Calculated properties

## low-density a-InGaZnO4 (ρ = 5.53 g/cm³), In atom (bonded to 5 O; to 6 O without the defect; 2.47 Å from the defect) at an O vacancy (charge 0; the missing O was bonded to 2 In and 1 Ga; nearest metals In at 1.5 Å, Ga at 1.7 Å, In at 2.5 Å, Zn at 3.2 Å and In at 3.5 Å)
r²SCAN results
remark: such values missed their lab check, which had only other elements; a learned potential made the glass
¹¹⁵In NMR quadrupolar coupling parameter C_Q: 173 MHz
quadrupolar asymmetry parameter η_Q: 0.62